Simulation summary

double perovskite barium erbium niobate by r²SCAN0, of the electrons alone, at long wavelengths => birefringence 0.000, refractive index 2.005
CaZn2Te3 (Cc), (13-3) facet by r²SCAN+rVV10 => surface energy 0.39 J/m²
chalcopyrite silver gallium sulfide, (211) facet by r²SCAN => surface energy 0.56 J/m²
Li7NbO6 (P1), (123) facet by r²SCAN => surface energy 0.94 J/m²
MnSnF6 (R-3) by r²SCAN => bulk modulus 16 GPa
Hf3ZrC2 (R-3m), (0001) surface by r²SCAN => surface energy 1.79 J/m²
FeZrSbO6 (P312) by HSE06 => calculated band gap 3.63 eV
MgAg3Sn (Cmcm) by r²SCAN => net moment 0.00 μB per atom
NbW3 (Fm-3m) by r²SCAN+rVV10 => energy of formation -0.06 eV per atom
Ga2Ge4O11 (P-1) by r²SCAN+rVV10 => volume 14.1 Å³ per atom
MnVO4 (Imma) by r²SCAN => highest vibration at Γ, without the longitudinal shift 860 cm⁻¹
Gd2H4S (R-3m) by r²SCAN => net moment 0.00 μB per atom
CdCoP2O7 (C2) by HSE06 => free path beyond which half of the heat is carried at 300 K by the Boltzmann equation in HSE06 4.6 nm, share of the heat-carrying phonons' scattering that is by four-phonon collisions at 300 K by the Boltzmann equation in HSE06 16.8 %
Na6FeO4 (Cmc21) by r²SCAN+U => volume 13.2 Å³ per atom
SrAs2P (C2/m) by r²SCAN+rVV10 (remark: without scattering by electrons) => lattice thermal conductivity along a at 300 K by the Boltzmann equation in r2SCAN 4.14 W/(m K), lattice thermal conductivity along b at 300 K by the Boltzmann equation in r2SCAN 3.04 W/(m K), lattice thermal conductivity along c at 300 K by the Boltzmann equation in r2SCAN 2.41 W/(m K), mean lattice thermal conductivity with one isotope of each element at 300 K by the Boltzmann equation in r2SCAN 3.09 W/(m K), lattice thermal conductivity in its best direction at 300 K by the Boltzmann equation in r2SCAN 4.14 W/(m K)
LiPbInO4 (Imma) by r²SCAN => lattice thermal conductivity along a at 300 K by the Boltzmann equation in r2SCAN 7.98 W/(m K), lattice thermal conductivity along b at 300 K by the Boltzmann equation in r2SCAN 8.22 W/(m K), lattice thermal conductivity along c at 300 K by the Boltzmann equation in r2SCAN 7.47 W/(m K), free path beyond which half of the heat is carried at 300 K by the Boltzmann equation in r2SCAN 27.0 nm, mean lattice thermal conductivity with one isotope of each element at 300 K by the Boltzmann equation in r2SCAN 7.91 W/(m K), share of the heat-carrying phonons' scattering that is by four-phonon collisions at 300 K by the Boltzmann equation in r2SCAN 9.4 %